Computed values

At the r2SCAN level, P incorporated on the O sublattice in sapphire (alumina) (charge +1, atom: Al with 5 O at 1.74 to 2.28 Å and 1 P at 2.20 Å, 2.2 Å from the defect) shows a net Bader charge on Al in the ground state of 2.47 e and a shift in the QTAIM atomic charge of Al from its value in the defect-free crystal of -0.04 e.
At the r2SCAN level, P on Al's site in wurtzite AlN (space group P63mc) (charge +2, atom: Al with 4 N at 1.86 to 2.01 Å, 3.1 Å from the defect) shows a net Bader charge on Al in the ground state of 2.40 e and a shift in the QTAIM atomic charge of Al from its value in the defect-free crystal of 0.00 e.